First-principles data

[r²SCAN] La4CoPd3 (Pmm2): mean atoms-in-molecules (AIM) basin volume for La = 23.7 Å3, mean atoms-in-molecules (AIM) basin volume for Co = 23.3 Å3, mean atoms-in-molecules (AIM) basin volume for Pd = 27.2 Å3
[r²SCAN] NiRh4CuGa2 (P4/mmm, No. 123): mean atoms-in-molecules (AIM) basin volume for Ni = 10.2 Å3, mean atoms-in-molecules (AIM) basin volume for Rh = 15.6 Å3, mean atoms-in-molecules (AIM) basin volume for Cu = 10.3 Å3, mean atoms-in-molecules (AIM) basin volume for Ga = 10.7 Å3
[r2SCAN+rVV10] Sr5Ge2P6 (Pbam): mean atoms-in-molecules (AIM) basin volume for Sr = 19.2 Å3, mean atoms-in-molecules (AIM) basin volume for Ge = 18.2 Å3, mean atoms-in-molecules (AIM) basin volume for P = 32.8 Å3
[r²SCAN] V2CoRh3 (Cmmm, No. 65): mean atoms-in-molecules (AIM) basin volume for V = 9.4 Å3, mean atoms-in-molecules (AIM) basin volume for Co = 11.2 Å3, mean atoms-in-molecules (AIM) basin volume for Rh = 16.2 Å3
[r²SCAN] MnGe2Te2F2 (P-4m2, No. 115): mean atoms-in-molecules (AIM) basin volume for Mn = 16.3 Å3, mean atoms-in-molecules (AIM) basin volume for Ge = 16.6 Å3, mean atoms-in-molecules (AIM) basin volume for Te = 35.9 Å3, mean atoms-in-molecules (AIM) basin volume for F = 12.4 Å3
[r2SCAN+rVV10] Ca3In2Bi4 (Pnnm, No. 58): mean atoms-in-molecules (AIM) basin volume for Ca = 15.8 Å3, mean atoms-in-molecules (AIM) basin volume for In = 27.9 Å3, mean atoms-in-molecules (AIM) basin volume for Bi = 46.8 Å3
[r²SCAN] ScCoH3 (Cmcm, No. 63): mean atoms-in-molecules (AIM) basin volume for Sc = 9.7 Å3, mean atoms-in-molecules (AIM) basin volume for Co = 13.1 Å3, mean atoms-in-molecules (AIM) basin volume for H = 5.4 Å3
[r²SCAN] Au3Cd (Pm-3m, No. 221): mean atoms-in-molecules (AIM) basin volume for Au = 19.1 Å3, mean atoms-in-molecules (AIM) basin volume for Cd = 14.9 Å3